Calculations on o-Hf0.5Zr0.5O2 (Pca2₁, polar) (ε_xx = ε_yy = -2% referred to the polar phase's (111) plane, this phase's own lowest-energy orientation, one SQS realization, Hf16Zr16O64) with LDA (remark: not checked against measurements) yield a theoretical bandgap energy of 4.06 eV.
With r2SCAN, we obtain for Pd in an interstitial position in polar orthorhombic ZrO2 a Bader charge on Pd for defect charge state q = +4 of 1.36 e, a Bader charge on Pd for defect charge state q = +2 of 0.77 e, a Bader charge on Pd for defect charge state q = +1 of 0.47 e and a Bader charge on Pd for defect charge state q = 0 of 0.13 e.
Calculations on the oxidation in water of the germanium–hydrogen bond of GeH(GeH3)2-H, a cluster representing germanium, by H2O2 (microsolvated by 3 additional waters, 1 mol/L etchant, concerted oxidation) with PBE0-D3(BJ)/SMD//B3LYP-D4 (remark: this method missed its lab check) yield a relative Gibbs energy of the pre-reactive complex (25 °C, separated reactants as zero) of 27.5 kJ/mol, a ΔG(separated reactants → TS) at 25 °C with Ge–O/H–O forming, Ge–H/O–O breaking and 4 H transferring of 123.5 kJ/mol and a ΔG of the product complex vs. separated reactants (25 °C) of -336.5 kJ/mol.
With r2SCAN on HSE06 geometries, we obtain for an As vacancy in GaAs (charge +2, spin 1/2, about C3v symmetry, nucleus: As with 4 Ga at 2.45 to 2.46 Å, 6.02 Å from the atom with the most spin, mean of 3 alike) (remark: this charge is never the stable one; rough, as it's sensitive to the k-mesh) a ⁷⁵As NQCC of 13.4 MHz.
With transition-state theory on r2SCAN+rVV10, we obtain for one N2 molecule in Ta2O5 with an amorphous structure (passing through a ring of 6 Ta and 6 O at one periodic cell's bottleneck, centred 1.48 Å from the nearest atom of the undisturbed structure, closest contact 2.38 Å between N of the gas and O of the glass) (remark: not checked against measurements; a learned potential made the glass; bonds of the glass change; a lower path may be missing; uncertain by an order of magnitude or more; a real film may be far more permeable) a common logarithm of that cell's permeation coefficient in mol/(m s Pa) for a dilute gas at 25 °C of -60.2, a common logarithm of that cell's permeation coefficient in mol/(m s Pa) for a dilute gas at 200 °C of -43.7 and a common logarithm of that cell's permeation coefficient in mol/(m s Pa) for a dilute gas at 400 °C of -35.3.
With RPBE//rev-vdW-DF2, we obtain for the reaction RuH2(PF3)4(g) + O3(g) → Ru(s) + 4 PF3(g) + O2(g) + H2O(g) (remark: this method missed its lab check, putting depositions too far uphill) an electronic energy change of the reaction, ΔE of -2.18 eV, a reaction free energy at 200 °C with each gas at 1 bar of -5.26 eV, a reaction free energy at 300 °C with each gas at 1 bar of -5.88 eV and a reaction free energy at 400 °C with each gas at 1 bar of -6.49 eV.
With ωB97M-V without VV10//ωB97X-D3(BJ), we obtain for gaseous In(tBu)3 (name: tris(tert-butyl)indium) (remark: not checked against measurements) a mean static electronic polarisability of 28.7 Å³.
Calculations on the aqueous equilibrium [SiO(OH)3]⁻ + C3H4O4 ⇌ [Si(C3H2O4)(OH)3]⁻ + H2O (ligand, in any protonation state: malonate) with DLPNO-CCSD(T)/CBS//B3LYP-D4 plus ωB97M-V/SMD solvation with no outer waters (remark: not checked against measurements, and ωB97M-V/SMD's mean absolute error on binding constants is 8.1 log units) yield a logarithm of the equilibrium constant (log_10 K) at 25 °C of 5.9.
With PBEsol + Landauer transport, we obtain for the (11-27)[1-100] symmetric tilt GB in hcp Ti (remark: the same calculation in r2SCAN missed its lab check; a lower structure may exist; may depend on the cell's size; its magnetic state is unsure) a specific resistance of 3.29 fΩ m², an average probability of electron reflection of 69.8 % and an area-normalised Landauer conductance, G/A of 0.2120 ×10¹⁵ S/m².
With PBEsol ΔSCF on r2SCAN+rVV10 geometries, we obtain for a surface Hf atom (bonded to 6 O, and to F of the adsorbate; 3.1 Å below the adsorbate-free surface's top heavy atom) beside reacted ClF3 (split into ClF (with no bond to the surface) and 2 × F (on Hf)) on amorphous HfO2 with 6.7 OH per nm² (coverage 0.84 per nm²) (remark: its lab check passed, but had no case like this; one small patch, and a learned potential made the glass; its calibration, in a metal, may not carry over; other products may be lower; less sure for a transition metal in a compound) an E_B(Hf 4f7/2) (adsorbate-free surface E_vac = 0, calibrated to one experimental line) of 20.46 eV.
Calculations on a Ge vacancy in zinc blende Si0.5Ge0.5 (an ordered alloy, charge -3, spin 1/2, about C2v symmetry, nucleus: Si with 4 Ge at 2.40 to 2.43 Å, 4.32 Å from the atom with the most spin, mean of 4 alike) with HSE06 (remark: a lower, rearranged state exists; the state is in doubt) yield a Voronoi spin population of the atom of 0.017 electrons, a s-projected spin magnetization within the atom's PAW sphere of 0.002 electrons and a p-orbital spin population in the atom's PAW sphere of 0.006 electrons.
With optB88-vdW//rev-vdW-DF2, we obtain for the surface reaction AlH2_ads → AlH_ads + H_ads on CoAl(110), Al/Co termination (remark: the same calculation in rev-vdW-DF2 missed its lab check) an energy barrier for the surface reaction from the adsorbed initial state of 0.04 eV.